With transition-state theory on rev-vdW-DF2//r²SCAN+rVV10, we obtain for the reaction HfCl4 → HfCl3* + Cl* at a full inhibitor layer of (3-aminopropyl)triethoxysilane (bound by APTES → SiC7H18NO2* + C2H5O*; 1.3 per nm²) on clean W(110) surface (1.48 nm² periodic slab, gas held at 10 Pa) (remark: not checked against measurements; from a constrained structure, not a true saddle; the inhibitors move aside, over an unknown barrier; the reference layer relaxed to a lower form; the top may be a constrained point on the way into the layer; with estimated vibrations) a Arrhenius activation energy of the reaction from the adsorbed state (250 °C) of 0.62 eV, a log10 of the rate constant of the reaction from the adsorbed state in s⁻¹ (250 °C) of 5.6, a log10 of the reverse rate constant in s⁻¹ (250 °C) of -0.7 and a log10 of the forward rate per site in s⁻¹, ignoring the reverse reaction (250 °C) of -3.5.
With transition-state theory on r²SCAN+rVV10, we obtain for MoOCl4 adsorbed on amorphous HfO2 with 6.7 F per nm² (1.19 nm² cell, gas at 10 Pa) (remark: not checked against measurements; one patch of a glass that a learned potential made; the slab has a lower form) a log10 of the equilibrium fractional coverage by the intact molecule, ignoring reactions (250 °C) of 0.0.
Calculations on the reaction Mo(PhEt)2 → Mo(PhEt)* + PhEt (Mo(PhEt)2 = bis(ethylbenzene)molybdenum) on amorphous SiO2 with 4.1 OH per nm² (1.45 nm² cell, gas at 10 Pa) with transition-state theory on optB88-vdW//r²SCAN+rVV10 (remark: r2SCAN+rVV10 missed its lab check on sticking probabilities; a lower path may exist; from a constrained structure, not a true saddle; one patch of a glass that a learned potential made; the slab has a lower form; with estimated vibrations) yield a log10 of the net rate per site in s⁻¹, ignoring competing reactions (150 °C) of -14.1 and a log10 of the net rate per site in s⁻¹, ignoring competing reactions (250 °C) of -10.7.
With transition-state theory on rev-vdW-DF2//r²SCAN+rVV10, we obtain for the reaction Ru(tmm)(CO)3 → Ru(tmm)(CO)2* + CO* (Ru(tmm)(CO)3 = tricarbonyl(trimethylenemethane)ruthenium) at a full inhibitor layer of CF3C2H4SH (bound by CF3C2H4SH → C3H4SF3* + ½ H2; 5.6 per nm²), less one molecule per cell, on clean TiN(100) (1.78 nm² periodic slab, gas held at 10 Pa) (remark: not checked against measurements; a structure isn't fully relaxed; from a constrained structure, not a true saddle; its electronic state is in doubt; the final products' energy is unknown; with estimated vibrations) a log10 of the net rate per site in s⁻¹, ignoring competing reactions (150 °C) of -36.9, a log10 of the net rate per site in s⁻¹, ignoring competing reactions (250 °C) of -30.3 and a log10 of the net rate per site in s⁻¹, ignoring competing reactions (350 °C) of -25.8.
Calculations on the reaction C11H19O2* + H2O → Hthd + OH* at a full inhibitor layer of 2,2,6,6-tetramethyl-3,5-heptanedione (enol) (bound by Hthd → C11H19O2* + ½ H2; 1.9 per nm²) on clean Ru(0001) surface (surface cell area 1.57 nm²) with rev-vdW-DF2//r²SCAN+rVV10 (remark: r2SCAN+rVV10 missed its lab check on layers' densities and losses; the reference surface relaxed to a lower form) yield an activation barrier (from the adsorbed state) of 0.53 eV, a transition-state energy (relative to the separated reactants) of -0.66 eV, a reaction energy (from the separated reactants to the adsorbed products) of -0.72 eV, a reaction energy (from the separated reactants to the separated products) of 0.34 eV and a desorption energy of the gaseous product of 1.05 eV.
Calculations on the reaction RuCpEt(CO)2 → C9H9O2Ru* + H* (by C-H scission, with the H going to the surface's N; RuCpEt(CO)2 = dicarbonyl(cyclopentadienyl)(ethyl)ruthenium) on bare TaN(100) (cubic, distorted) (1.54 nm² periodic slab, gas held at 10 Pa) with transition-state theory on r²SCAN+rVV10 (remark: this method missed its lab check on sticking probabilities; a structure isn't fully relaxed; the ideal slab's distortion is peculiar to this cell; with estimated vibrations) yield a log10 of the prefactor of the reaction from the adsorbed state in s⁻¹ (250 °C) of 13.2 and a log10 of the rate constant of the reaction from the adsorbed state in s⁻¹ (250 °C) of -0.6.
Calculations on bis(ethylcyclopentadienyl)ruthenium adsorbed on a full inhibitor layer of 1,2-ethanedithiol (bound by ethanedithiol → C2H5S2* + ½ H2; 6.1 per nm²) on clean Cu(111) surface (1.48 nm² periodic slab, gas held at 10 Pa) with transition-state theory on optB88-vdW//r²SCAN+rVV10 (remark: not checked against measurements; with estimated vibrations) yield a log10 of the equilibrium fractional coverage by the intact molecule, ignoring reactions (250 °C) of -6.7.
With transition-state theory on r²SCAN+rVV10, we obtain for the reaction MoF6 → MoF4* + F* + F* at a full inhibitor layer of butanethiol (bound by BuSH → C4H9S* + ½ H2; 5.9 per nm²), less one molecule per cell, on bare Mo(110) (1.54 nm² cell, gas at 10 Pa) (remark: not checked against measurements; from a constrained structure, not a true saddle; the inhibitors move aside, over an unknown barrier; with estimated vibrations) a log10 of the reverse rate constant in s⁻¹ (400 °C) of 5.1 and a log10 of the reaction probability per collision (400 °C) of 0.0.
With rev-vdW-DF2//r²SCAN+rVV10, we obtain for the reaction Hf(NMe2)4 → C8H23HfN4* + H* (by C-H scission; Hf(NMe2)4 = tetrakis(dimethylamido)hafnium) at a full inhibitor layer of butanethiol (bound by BuSH → C4H9S* + ½ H2; 6.5 per nm²) on bare NiAl(110) (0.92 nm² cell) (remark: not checked against measurements; a surface atom is drawn up, over an unknown barrier; crowded by its periodic images; from a constrained structure, not a true saddle; the inhibitors move aside, over an unknown barrier) an activation barrier (from the adsorbed state) of 6.91 eV.
Calculations on the reaction F* + HfCl4 → Cl* + HfFCl3 on amorphous Al2O3 with 7.2 F per nm² (1.11 nm² cell, gas at 10 Pa) with transition-state theory on r²SCAN+rVV10 (remark: this method missed its lab check on sticking probabilities; a higher saddle may lie on the way; a lower path may exist; includes a rearrangement of the surface; one patch of a glass that a learned potential made; other bonds change too; the saddle may be that of another motion; the slab has a lower form) yield a log10 of the prefactor of the reaction from the adsorbed state in s⁻¹ (250 °C) of 13.4, a log10 of the rate constant of the reaction from the adsorbed state in s⁻¹ (250 °C) of 5.2 and a log10 of the forward rate per site in s⁻¹, ignoring the reverse reaction (250 °C) of 4.1.
With transition-state theory on optB88-vdW//r²SCAN+rVV10, we obtain for the reaction Ru(C6H6)* + H2 → Ru(H2)* + C6H6 (with the co-reactant's H-H bond parted) on hydroxylated monoclinic ZrO2(-111), with 4.5 bridging OH per nm², carrying the product of Ru(C6H6)(chd) → Ru(C6H6)* + chd (1.33 nm² cell, gas at 10 Pa) (remark: not checked against measurements; a lower path may exist) a Arrhenius activation energy of the reaction from the adsorbed state (250 °C) of 0.68 eV, a log10 of the rate constant of the reaction from the adsorbed state in s⁻¹ (250 °C) of 5.3 and a log10 of the reaction probability per collision (250 °C) of -12.6.
Calculations on the reaction MoOF3* + H2 → MoHF3(OH)* on Cu<sub>2</sub>O(100), 5.6 bridging OH per nm², as native-oxide model for Cu, with O-MoOF<sub>3</sub>* from MoOF<sub>4</sub> + O-H* → O-MoOF<sub>3</sub>* + HF (1.43 nm² periodic slab, gas held at 10 Pa) with transition-state theory on HSE06-D3(BJ)//r²SCAN+rVV10 (remark: not checked against measurements; its electronic state is in doubt; the precursor's own reaction is doubtful; the product can fall back, so it assumes a further step that takes 1 s; with estimated vibrations) yield a log10 of the net rate per site in s⁻¹, ignoring competing reactions (150 °C) of -24.6, a log10 of the net rate per site in s⁻¹, ignoring competing reactions (250 °C) of -22.2, a log10 of the net rate per site in s⁻¹, ignoring competing reactions (350 °C) of -20.5 and a log10 of the net rate per site in s⁻¹, ignoring competing reactions (450 °C) of -19.3.